Q: What does HSE06 ΔSCF on r2SCAN+rVV10 geometries give for an N atom (bonded to 2 C and In, and to Ga of the surface) of intact adsorbed In(NMe2)3 on InGaZnO₄ (amorphous, bare surface) (areal coverage of 0.86 per square nanometer) (remark: not checked against measurements; one small patch, and a learned potential made the glass)?
A: The core-level N 1s binding-energy shift (relative to N bonded to 2 C and In in gaseous In(NMe2)3) is 1.01 eV.

Task: estimate the PBEsol (partly with r2SCAN force constants) + T-matrix and Boltzmann transport result for As on the N site in c-BN (uncharged defects, concentration 1×10^20 cm^-3) (remark: the same calculation in r2SCAN missed its lab check).
Answer: average rate of phonon scattering by defects at 3 THz 0.73 ns⁻¹, average rate of phonon scattering by defects at 4 THz 2.9 ns⁻¹, average rate of phonon scattering by defects at 6 THz 37 ns⁻¹, average rate of phonon scattering by defects at 8 THz 470 ns⁻¹, average rate of phonon scattering by defects at 12 THz 99 ns⁻¹ and average rate of phonon scattering by defects at 16 THz 110 ns⁻¹

Task: estimate the ωB97M-V//ωB97X-D3(BJ) result for the gas-phase dissociation MeSO3H⁻ (in loosely held pieces) → CH3SO2 + OH⁻ (parent molecule: methanesulfonic acid) (remark: not checked against measurements).
Answer: ΔE of dissociation at 0 K 2.16 eV

Task: estimate the HSE result for F in an interstitial position in tetragonal O₃PbTi (P4mm) (remark: a lower state may be missing; this method missed its lab check).
Answer: minimum stable charge q_min -1 e

Task: estimate the r2SCAN+rVV10//rev-vdW-DF2 result for CH3NCH2 adsorbed on Si-terminated NiSi2(111) (remark: the same calculation in rev-vdW-DF2 missed its lab check).
Answer: binding energy to the surface (negative if bound) -1.50 eV and formation energy taking CH₄(g), NH₃(g) and H₂(g) as reference states 2.00 eV

Q: What does LDA give for a 3-layer stack of GaS in AbbA BccB CaaC stacking (sites lettered from the bottom, anions in capitals) (remark: not checked against measurements)?
A: The calculated bandgap energy is 1.72 eV.

Task: estimate the unimolecular rate theory on r2SCAN-D4//PBE0-D3(BJ) result for gaseous cod (10 Pa in 100 Pa of N2, cod: 1,5-cyclooctadiene) (remark: the same calculation in ωB97M-V missed its lab check on main-group rates; faster routes may be missing).
Answer: common logarithm of the total one-step unimolecular decomposition rate constant, in s⁻¹, at 100 °C -22.5, common logarithm of the total one-step unimolecular decomposition rate constant, in s⁻¹, at 200 °C -15.0, common logarithm of the total one-step unimolecular decomposition rate constant, in s⁻¹, at 300 °C -10.1, common logarithm of the total one-step unimolecular decomposition rate constant, in s⁻¹, at 400 °C -6.6 and onset temperature of one-step unimolecular decomposition, criterion k_tot = 0.01 s⁻¹ 585 °C

Task: estimate the PBE0-D3(BJ)//ωB97X-D3(BJ) result for Cl atom loss from gaseous SiFCl₂ to form SiFCl (remark: not checked against measurements).
Answer: bond dissociation energy at 0 K 2.91 eV

Task: estimate the harmonic transition-state theory on RPBE//rev-vdW-DF2 result for the surface step CHCHCHCHC* + O* → CCHCHCHC* + OH* on the (0001) face of ruthenium.
Answer: 200 °C forward rate constant per site at unit coverages, log10(k/s⁻¹) -0.3, 300 °C forward rate constant per site at unit coverages, log10(k/s⁻¹) 2.1, 400 °C forward rate constant per site at unit coverages, log10(k/s⁻¹) 3.8 and base-10 logarithm of the per-site reverse rate constant in s⁻¹ at 300 °C and unit coverages 3.9

Q: What does transition-state theory on r2SCAN+rVV10 give for (1-ethyl-1,4-cyclohexadiene)(ethylbenzene)ruthenium adsorbed on a full inhibitor layer of 3-hexyne (bound by hexyne → C6H9* + ½ H2; 2.8 per nm²), less one molecule per cell, on pristine TiN(100) (in-plane cell area 1.78 nm²) (remark: not checked against measurements; with estimated vibrations)?
A: The Arrhenius Ea for molecular desorption at 250 °C is 0.93 eV, the log10 of the desorption prefactor of the molecularly adsorbed species in s⁻¹ at 250 °C is 19.1, the log10 of the molecular desorption rate constant in s⁻¹ at 150 °C is 8.0, the log10 of the molecular desorption rate constant in s⁻¹ at 250 °C is 10.1 and the log10 of the molecular desorption rate constant in s⁻¹ at 350 °C is 11.5.

Task: estimate the r2SCAN-D4/SMD//B3LYP-D4 with no outer waters result for the aqueous conversion of [Ti(OH)₄(H₂O)₂] and C₆H₅NO₂ into [Ti(C₆H₄NO₂)(OH)₃(H₂O)] with elimination of 2 H₂O (ligand, in any protonation state: picolinate) (remark: not checked against measurements, and ωB97M-V/SMD's mean absolute error on binding constants is 8.1 log units).
Answer: logarithmic equilibrium constant log K at 25 °C 8.9

Task: estimate the r²SCAN result for O at the (114)[11̄0] Σ9 STGB of fcc Cu (interstitial, 3.69 solute atoms/nm²) (remark: a lower structure may exist).
Answer: min. O-Cu interatomic distance, d_min 2.04 angstrom, shortest O–O interatomic distance 2.53 angstrom, O solute Bader net charge -1.12 e and expansion normal to the boundary relative to the clean boundary 0.31 angstrom

Task: estimate the LAK on r2SCAN geometries result for an O atom (neighbours Ga at 1.84 Å (which has 4 O), Zn at 1.90 Å (3 O), Zn at 2.13 Å (4 O), In at 2.37 Å (6 O); 3.01 Å from the defect) at an O vacancy (charge +2; the missing O was bonded to 1 In, 1 Ga and 1 Zn; nearest metals Zn at 2.4 Å, In at 2.9 Å, Ga at 3.2 Å, Ga at 3.3 Å and Ga at 3.4 Å) in non-crystalline In–Ga–Zn oxide with [In]:[Ga]:[Zn] = 1:3:2 (remark: such values missed their lab check; a learned potential made the glass).
Answer: C_Q(¹⁷O) -3.63 MHz and EFG asymmetry parameter η 0.73

Task: estimate the optB88-vdW on rev-vdW-DF2 geometries result for an ordered monolayer of the thiol C12H26S (R-SH → RS* + H*, R = dodecyl, H* on a surface anion) on bare wurtzite ZnO(10-10) (grafting density 3.98 molecules/nm², 2 per simulation cell) (remark: this kind of calculation missed its lab check; such changes were mostly too negative).
Answer: surface-dipole contribution to the work function change on coating (vacuum-level step, no band bending) -0.72 eV

Q: What does HSE06 on r2SCAN geometries give for a Zn atom (bonded to 4 O; 2.71 Å from the defect) at interstitial H (charge -1; as a hydroxyl; nearest metals Zn at 2.4 Å, Zn at 2.6 Å, Zn at 2.7 Å, Zn at 2.7 Å and Zn at 2.9 Å) in amorphous In-Zn-O with In:Zn = 1:1 (remark: such values missed their lab check; a learned potential made the glass; it may ionize in a larger cell; metals trap two of the electrons, and in HSE06 such forms are almost never as stable as charge +1; includes a lasting rearrangement of the glass)?
A: The ⁶⁷Zn quadrupole coupling constant (C_Q) is 24.3 MHz.

Task: estimate the GGA-PBEsol result for wurtzite ZnO doped with 50% Mg on the cation sites, with the dopants aligned in continuous columns along the c axis (no applied stress, Zn₂₄Mg₂₄O₄₈ supercell, polarization reversed uniformly by way of the layered hexagonal phase).
Answer: spontaneous polarisation along c, taken as half the switched charge 80.8 μC/cm2

Task: estimate the r2SCAN+rVV10 result for polar orthorhombic (Pca21) Hf0.5Zr0.5O2 with uncompensated vacancies on 1.56% of the O sites (stress-free, one quasi-random Hf16Zr16O63 cell) (remark: not checked against measurements).
Answer: direction-averaged clamped-strain static permittivity 22.9, mean electronic dielectric constant 5.09, static dielectric constant along the long a axis at fixed strain 20.2, constant-strain static dielectric constant, b-axis component 24.7 and κ along the polar axis c (static, fixed strain) 23.8

Q: What does ωB97M-V//PBE0-D3(BJ) give for the gas-phase reaction LiCp + H2O → Li(OH) + CpH (remark: not checked against measurements)?
A: The reaction enthalpy change, ΔH_rxn (298 K) is 83.5 kJ/mol, the ΔG_rxn at 298 K and 1 bar is 77 kJ/mol, the ΔG_rxn at 500 K and 1 bar is 72 kJ/mol and the ΔG_rxn at 700 K and 1 bar is 67 kJ/mol.

Q: What does r2SCAN-D4//rev-vdW-DF2 give for solid Ru(tmeda)(acac)2 (molecular crystal, SG P1̄, 2 f.u./primitive cell) (remark: the same calculation in rev-vdW-DF2 missed its lab check on differences between like compounds)?
A: The energy of sublimation in the static-lattice approximation is 121.5 kJ/mol, the molar enthalpy of sublimation at T = 298 K, taken as the electronic sublimation energy minus 2RT is 116.5 kJ/mol and the D4 dispersion contribution to the static sublimation energy is 81.8 kJ/mol.

Q: What does B3LYP-D4/C-PCM give for the reaction of HBr with Ga(OH)₂(H₂O)–AsH₂ (model compound for GaAs) that cleaves the Ga–As linkage in aqueous solution (route starting with metal binding of the new group, in 1 M pre-associated etchant with 3 extra explicit solvent waters) (remark: this method missed its lab check; the metal has fewer neighbors than in many solids, so may react far more easily than its film; the metal may hold too few waters; ωB97M-V's barriers on metals are below measured ones)?
A: The Gibbs free energy rise ΔG (25 °C, between the two barrier-defining points of ωB97M-V) is 72.6 kJ/mol.

Task: estimate the BEEF-vdW on rev-vdW-DF2 geometries result for an ordered monolayer of the thiol C4H10S (R-SH → RS* + H*, R = butyl, H* on a surface anion) on bare rutile TiO2(110) (grafting density 2.61 molecules/nm², 1 per simulation cell) (remark: not checked against measurements; sensitive to the slab's thickness).
Answer: energy of reaction per attached molecule starting from the unfunctionalised substrate and the gas (negative if downhill) -0.65 eV

Task: estimate the detailed balance with unit sticking on rev-vdW-DF2 result for SiI₃OCH₃(ads) on TaSi₂(101̄2) with Si termination (remark: this method missed its lab check on binding energies).
Answer: log10 of the rate constant for desorption in s⁻¹ at 200 °C 11.3, log10 of the rate constant for desorption in s⁻¹ at 300 °C 12.4 and log10 of the rate constant for desorption in s⁻¹ at 400 °C 13.2

Q: What does r2SCAN+rVV10 give for the reaction O-H* + Hf(NEtMe)4 → O-Hf(NEtMe)3* + HNEtMe (first ligand exchange) on bixbyite-structure In₂O₃(111) surface hydroxylated with 3.4 bridge-bonded OH per nm² (in-plane supercell area 1.78 nm²)?
A: The transition-state Bader charge of the reacting H atom is 0.56 e, the transition-state Bader charge of the reacting Hf atom is 2.51 e and the transition-state Bader charge of the reacting N atom is -1.21 e.

Q: What does rev-vdW-DF2 give for the elementary step *SiCl₂N(C(CH₃)(NCH(CH₃)₂))(CH(CH₃)₂) → *iPr-amd + *SiCl₂ on δ-Ni₂Si(100) (Ni-terminated, axes b < a < c) (iPr-amd: N,N'-diisopropylacetamidinate)?
A: The d(N–Si) at the transition state for the bond being cleaved is 2.28 angstrom, the absolute value of the transition-state imaginary frequency, frozen slab is 92 cm⁻¹, the transition-state net Bader charge of the adsorbate is -0.13 e and the ΔZPE‡ (forward) is -0.02 eV.